Computed values

crystal & symmetry & case & functional & result \\
\hline
trigonal ReNb2S3Se3 & P3m1 & - & LDA & mean density of states in a window of roughly ±0.2 eV centred on E_F 0.894 states/eV per atom \\
PuSe2 & P4/nmm & +1% biaxial strain in the (001) plane & LDA & mean density of states in a window of roughly ±0.2 eV centred on E_F 2.290 states/eV per atom; electron spin polarization in an energy window around E_F 93.02 %; largest local magnetic moment (spin contribution) 4.830 μB \\